diamond(111) with 1 ML of H (one on each surface C atom), band of the symmetric Si-C stretch of CH3 bonded to Si (one mode per cell) at the reacting site after the step C-H* + SiMe3(NMe2) → C-SiMe3* + HNMe2, 0.9 nm² surface cell by r2SCAN+rVV10 (remark: not checked against measurements; the product may have lower forms) => absolute IR intensity A per cell (E-field perpendicular to the surface) 7.8 km/mol
(0001)-oriented β-Si3N4 with 6.0 NH2 and 6.0 NH surface species per nm², band of the symmetric N-H stretch of hydrogen-bonded NH2 bonded to Si (one mode per cell) at the reacting site before the step N-MoF5* + N2H4 → N-MoF4(NHNH2)* + HF (earlier: MoF6 binds at N-H and loses F as HF; one surface proton had also moved), 1.5 nm² surface cell by rev-vdW-DF2 (remark: not checked against measurements) => absolute IR intensity A per cell (E-field perpendicular to the surface) 2.5 km/mol